First-principles data

Within ωB97X-D3(BJ), gaseous AsH(NEt2)2 (name: bis(diethylamino)arsine) is found to have an As–H distance (center to ligand) of 1.524 angstrom, an As–N distance (center to ligand) of 1.840 angstrom, a min ∠H-As-N of 93 deg, a widest angle at arsenic between As–H and As–N bonds of 94 deg and an angle between two As–N bonds of 110 deg.